Formula  Space group  Case  Functional  Remark  Result
clean Rh(111) single-crystal surface  -  ordered monolayer of the sulfonic acid C8H18O3S (R-SO3H → RSO3* + ½ H2, R = octyl), 3.22 molecules/nm², 1 per cell  rev-vdW-DF2  -  gauche defect count of the molecular tails 0 per cell; average number of bonds between adsorbate and surface, Nb 3 per molecule; average distance from the adsorbate's O to the surface Rh atoms it is bonded to 2.23 angstrom
titanium interstitial in amorphous Ta4N5  -  relaxed from the largest voids, site-averaged  RPBE on r²SCAN geometries  not checked against measurements; a learned potential made the glass; an estimate, as the glass settled further at some sites  solution energy relative to bulk Ti -1.16 eV
monoclinic HfO2  P21/c, #14  carbon on the oxygen site adjacent to tin on the hafnium site, O site type: 3 × Hf at mean 2.08 Å, spin polarization 1 μB at q = +3 and 0 μB at q = +2  r2SCAN  it has rearranged away from the named sites; one charge is never the lowest (negative U)  mass-weighted structural difference ΔQ = (Σ mi ΔR_i²)^½ between charge states +3 and +2 2.49 amu^½ Å; maximum displacement of any atom between the q = +3 and q = +2 geometries 0.26 angstrom
reaction MoH2Cp2* → MoH2(Cp)* + (Cp)* on Mo(321)  -  -  RPBE//rev-vdW-DF2  an adsorbate's ring lies on the surface, and has nearly left its metal; the saddle has no imaginary mode on a rigid slab; it probably has a faster way to split; the top lies below the separated reactants or products  activation energy from the adsorbed reactant -0.04 eV
(2×1)-reconstructed Si(100) surface with each dimer atom capped by a single H  -  etch step H2O2(g) → H2O (near the surface, with no covalent bond to it) + O (on the site's neighbour Si and a further Si), with the surface's Si-Si parted (the first reaction of H2O2 near the Si-Si back bond of (*Si)2(*SiH)SiH; biaxially strained by +2%), 1.23 nm² slab model  transition-state theory on HSE06-D3(BJ)//r²SCAN+rVV10 with a ωB97M-V cluster correction  r2SCAN+rVV10 missed its lab check on barriers; another bond may react more easily  log10 of the reaction rate per free site in s⁻¹ from the gas phase at 1 Torr and 25 °C -15.8; log10 of the reaction rate per free site in s⁻¹ from the gas phase at 1 Torr and 250 °C -8.0; log10 of the reaction rate per free site in s⁻¹ from the gas phase at 1 Torr and 600 °C -3.7; log10 k (k in s⁻¹, reaction from the adsorbed state, 25 °C) -10.1; log10 k (k in s⁻¹, reaction from the adsorbed state, 250 °C) -0.8; log10 k (k in s⁻¹, reaction from the adsorbed state, 600 °C) 4.2
α-Al2O3  -  gallium on the aluminum site adjacent to yttrium on the aluminum site, energetically preferred configuration in each charge state  r2SCAN  not checked against measurements  ΔV_rel (q = +1, EF = EV) 16.8 Å^3; V_rel (q = +1, EF = CBM) 24.8 Å^3
gas-phase ligand-exchange reaction SnH3Cl + SiH4 → SnH4 + SiH3Cl  -  -  PW6B95-D3(BJ)//ωB97X-D3(BJ)  not checked against measurements  activation enthalpy at 298 K relative to the separated reactants on the singlet surface 145.6 kJ/mol
hydroxylated (101) face of α-cristobalite SiO2 with 4.9 OH nm⁻² present as single silanols  -  band of the antisymmetric C-H stretch of CH3 bonded to Si (6 modes per cell) at the reacting site before the step O-SiMe3* + AlCl3 → O-AlCl2* + SiMe3Cl (earlier: SiMe3(NMe2) binds at O-H and loses NMe2 as HNMe2), A_cell = 1.6 nm²  r²SCAN+rVV10  such values missed their lab check in r2SCAN+rVV10  ω_harm (lowest mode of the band) 3089 cm-1; upper end of the band's harmonic frequency range 3098 cm-1; vibrational wavenumber (harmonic, probing field normal to the surface) 3097 cm-1; harmonic wavenumber ν̃ probed by an in-plane electric field 3091 cm-1
wurtzite AlN  P63mc  Y on Al's site next to Zn on Al's site, charge 0, spin 1/2, about Cs symmetry, nucleus: N with 3 Al at 1.85 to 1.87 Å and 1 Zn at 1.97 Å, 3.08 Å from the atom with the most spin, mean of 2 alike  r²SCAN on HSE06 geometries  in a test radical the isotropic part was over 25% off the all-electron value  isotropic ¹⁴N hfcc 5.20 MHz; ¹⁴N dipolar HFCC A_dip (A∥ = A_iso + 2A_dip) 4.27 MHz
cubic SrTiO3  Pm-3m, #221  beryllium on the titanium site, μi = μi(pure element) for every species  rev-vdW-DF2 with HSE06 band edges  not checked against measurements  formation energy ΔEf with the Fermi level at the center of the bandgap 5.17 eV; most stable charge state with the Fermi level at midgap -2 e
m-ZrO2  -  lanthanum on the zirconium site, spin-polarized, total moment 1 μB at charge state 0 and 0 μB at charge state -1  DD-r²SCAN  the same atoms are lower as another defect; the host also self-traps holes; from an extrapolated curve; such barriers missed their lab check, and real ones can be far lower  classical barrier for hole capture at charge state -1 (configuration-coordinate diagram) 0.00 eV; non-radiative hole-capture barrier by Marcus theory, starting from charge state -1 0.01 eV
Bi3 Sb1 Te6  R-3m, #166  interstitial molybdenum, ordered alloy  r²SCAN+rVV10  -  Mo–Te nearest-neighbour bond length for charge +3 2.84 angstrom
As1 Ga1  F-43m, #216  ordered alloy with Se substituting for 1 of 8 As atoms, neutral Ga8As7Se supercell, space group F-43m, uniaxial tension along [111], all other stress components relaxed  r2SCAN  not checked against measurements; earlier instabilities weren't tested  ideal tensile strength (first maximum of the true stress) 10.1 GPa; engineering strain corresponding to the ideal tensile strength 13.8 %; Δσ_ideal/σ_ideal(pure host) -23.4 %
a-Ta2O5 with OH coverage of 4.7 nm⁻²  -  Si atom (in Cl3Si; bonded to 3 Cl, and to O of the surface) of reacted SiCl4 (split into Cl3Si (on O) and Cl (with no bond to the surface)), coverage 0.79 × 10¹⁴ cm⁻²  HSE06 ΔSCF on r²SCAN+rVV10 geometries  its lab check passed, but had no case like this; one small patch, and a learned potential made the glass; the surface is metastable, as it has a lower form; other products may be lower  Si 2p3/2 BE (vs. E_vac of the adsorbate-free surface, one-point calibration to experiment) 107.64 eV
the reaction Al(CH3CH(CH2)CH3)I* → Al(CH3CH(CH2)CH3)* + I* on Al-terminated D023-ZrAl3(110)  -  -  rev-vdW-DF2  -  Al-I bond length in the transition state (breaking bond) 3.08 angstrom; ν_imag of the transition state (magnitude, slab frozen) 19 cm-1; net charge on the adsorbate at the saddle point (Bader partitioning) -0.62 e; change in forward activation energy on including zero-point energy 0.00 eV
amorphous gallium-zinc oxide (2:1 Ga:Zn)  -  O atom (bonded to 2 Ga and 1 Zn; 2.79 Å from the defect) at an O vacancy holding one H (charge -1; as H on metal; the missing O was bonded to 2 Ga and 2 Zn; nearest metals Ga at 1.6 Å, Ga at 2.1 Å, Zn at 2.4 Å, Zn at 3.3 Å and Zn at 3.4 Å)  r2SCAN  such values missed their lab check; a learned potential made the glass; metals trap two of the electrons; includes a lasting rearrangement of the glass  C_Q (e²qQ/h) of ¹⁷O 4.93 MHz; η (EFG) 0.87